compound; space group; system; theory; remark; result
WSb2O6; P-1; N replacing O, 2i Wyckoff site with reduced coordinates (0.02, 0.74, 0.94); r2SCAN with HSE06 band edges; -; "N_unpaired (q = +3) 0.00; N_unpaired (q = +2) 1; N_unpaired (q = +1) 0.00; N_unpaired (q = -1) 0.00"
SrMnSbF; P4/nmm; (110) surface, ending in half a plane of MnF over SrSb; r2SCAN meta-GGA; -; γ_surf 1.00 J/m²
SrRhGe3; I4mm; (100) surface, ending in SrRhGe3 over SrRhGe3; r2SCAN meta-GGA; -; "outward displacement of the outermost Rh atoms relative to the slab centre -0.14 Å; outward displacement of the outermost Sr atoms relative to the slab centre -0.07 Å"
HgCd2O3; R-3m; Hg vacancy; r2SCAN with HSE06 band edges; further charges may be stable; "transition level ε(2+/+) measured from the VBM 0.34 eV; transition level ε(2+/+) measured down from the CBM 0.97 eV"